Experimentally, unstrained MgSiO3 (enstatite, Pbca) has a band gap of 8.8 eV (300 K, normal-incidence specular reflectance). According to DFT-r2SCAN, magnesium metasilicate post-perovskite ([010]–[100] shear strain: +1.12%) has a calculated band-gap energy of 6.02 eV.
According to rev-vdW-DF2, LiTiRhPb in F-43m, no. 216 (under 5 GPa) has a calculated band-gap energy of 1.07 eV.
Experimentally, Cu0.75Ni0.25 (alloy, Fm-3m) has a band gap of 0 eV (metallic, no gap). According to PBEsol+DMFT, NiCu3 in C2/m, no. 12 has a calculated band-gap energy of 0.00 eV.
According to DD-r2SCANH, BaCu2Te2 in P-3m1, no. 164 (same cell size and shape as SrCu2Te2) has a calculated band-gap energy of 1.34 eV.
According to DFT-r2SCAN, potassium hydrosulfide in P1, no. 1 has a calculated band-gap energy of 1.71 eV.
According to HSE12s, rhombohedral potassium niobate (ε_biax = -2% in the (11-20) plane) has a calculated band-gap energy of 3.51 eV.
According to mTASK, NaHClBr in Cm (+0.75% biaxial strain in the (100) plane) has a calculated band-gap energy of 7.82 eV.
According to DFT-HSE06, ScAgCuSi in F-43m, no. 216 (same cell size and shape as ScAgCuAl) has a calculated band-gap energy of 0.00 eV.
At the DFT-HSE06 level, La2Au3Zn in Pmm2 shows a calculated band-gap energy of 0.00 eV.
At the r2SCAN+rVV10 level, Be2Zn3SSe4 in R3m, no. 160 (under 4 GPa) shows a calculated band-gap energy of 2.62 eV.
According to DFT-PBEsol, Rb6Au4BrCl in I4/mmm, no. 139 (same cell size and shape as Cs6Au4BrCl) has a calculated band-gap energy of 0.98 eV.
According to HSE12s, AuAg3 in Pmm2, no. 25 has a calculated band-gap energy of 0.00 eV.